First-principles data

| crystal | system | method | remark | result |
|---|---|---|---|---|
| SiH2(NHtBu)2 adsorbed on fluorinated β-Ga2O3(010), with 2.9 terminal F and 8.7 bridging F per nm² | not dissociated, surface concentration 0.49E14 cm-2 | r²SCAN+rVV10 | not checked against measurements; the surface is metastable, as it has a lower form; at best metastable, as a reacted form is lower in r2SCAN+rVV10; a bond of the surface opens | adsorbate binding energy Eb (more negative = stronger binding) -2.43 eV |
| Cu(dmap)2 adsorbed on Al-terminated θ-CuAl2(001) precovered with 3.8 CH3 per nm² | 1.83 nm² cell, dmap: 1-dimethylamino-2-propoxide | RPBE//rev-vdW-DF2 | the same calculation in rev-vdW-DF2 missed its lab check on clean surfaces; the surface itself rearranges; the layer rearranges into a higher form than its reference, and a lower one may exist; the search may have missed a lower arrangement of the layer | adsorption energy ΔE_ads (exothermic negative) -1.49 eV |
| adsorption structure of Mo(CO)₆ on unterminated cubic TaN(100), distorted | not dissociated, surface concentration 0.65E14 cm-2 | RPA@PBEsol//r²SCAN+rVV10 | not checked against measurements; the program warned about an electronic state; the thin slab distorts; the surface is metastable, as it has a lower form | adsorbate binding energy Eb (more negative = stronger binding) -2.33 eV |
| Al2Me6 adsorbed on hydroxylated α-Al2O3(0001), with 15.3 bridging OH per nm² | not dissociated, surface concentration 0.73E14 cm-2 | RPBE-D3//r²SCAN+rVV10 | not checked against measurements; partly dissociated, with a bond stretched by over 18% | adsorbate binding energy Eb (more negative = stronger binding) -1.35 eV |
| InI₃ on α-cristobalite SiO₂(101) with 4.9 single silanols per nm² | not dissociated, surface concentration 0.61E14 cm-2 | RPBE-D3//r²SCAN+rVV10 | the same calculation in r2SCAN+rVV10 missed its lab check; counts from the monomer, though the vapour can be largely dimers | adsorbate binding energy Eb (more negative = stronger binding) -0.92 eV |
| ZrCl₄ on unpassivated, bare Ir(111) | not dissociated, surface concentration 0.98E14 cm-2 | rev-vdW-DF2 | the same calculation in r2SCAN+rVV10 missed its lab check | adsorbate binding energy Eb (more negative = stronger binding) -1.96 eV |
| PF₃ adsorbed on the Si-precovered (13.0 nm⁻²), Ni/Si-terminated (111) surface of NiSi | simulation cell of 1.54 nm² in the surface plane | RPBE//rev-vdW-DF2 | the same calculation in rev-vdW-DF2 missed its lab check on clean surfaces; the search may have missed a lower arrangement of the layer | adsorption energy ΔE_ads (exothermic negative) 0.26 eV |
| SF₆ adsorbed on a β-Si₃N₄(0001) surface terminated with 6.0 NH₂ nm⁻² and 6.0 NH nm⁻² | not dissociated, surface concentration 0.67E14 cm-2 | rev-vdW-DF2//r²SCAN+rVV10 | not checked against measurements | adsorbate binding energy Eb (more negative = stronger binding) -0.19 eV |
| NH3 adsorbed on GaN(0001), with three F for every four top Ga atoms | coverage 0.95 per nm², intact | ωB97M-V//r²SCAN+rVV10 | not checked against measurements; the slab has an unscreened polarization field; a bond of the surface opens | adsorbate binding energy Eb (more negative = stronger binding) -2.50 eV |
| adsorbed SiCl₃CH₃ on Si-terminated TaSi₂(101̄2) | - | rev-vdW-DF2 | this method missed its lab check | adsorption energy ΔE_ads (exothermic negative) -0.43 eV; reaction energy of formation from gaseous CH₄, SiH₄, HCl and H₂ -2.81 eV |
| HCOOH on unpassivated, bare Mo(110) | not dissociated, surface concentration 0.89E14 cm-2 | r²SCAN+rVV10 | this method missed its lab check | adsorbate binding energy Eb (more negative = stronger binding) -1.93 eV |
| SiH₃CH₃ adsorbed on the W (110) facet | - | rev-vdW-DF2 | this method missed its lab check | adsorption energy ΔE_ads (exothermic negative) -2.84 eV; formation energy relative to CH₄(g), SiH₄(g) and H₂(g) -2.59 eV |